Computed values

Calculations on a C atom (bonded to 3 C and Ru) of intact adsorbed Ru(EtCp)2 on (100)-oriented Si₀.₅Ge₀.₅ with a bare surface (tilted dimers, p(2×2) superstructure) (surface coverage 0.82 nm⁻²) with r²SCAN+rVV10 (remark: one random arrangement of the alloy; partly dissociated, with a bond stretched by over 18%) yield a shortest C–C bond of 1.42 Å, a max. C-C bond distance of 1.50 Å, a bond length d(C-Ru) of 2.29 Å and a vertical position with respect to the top non-H surface atom prior to adsorption of 2.0 Å.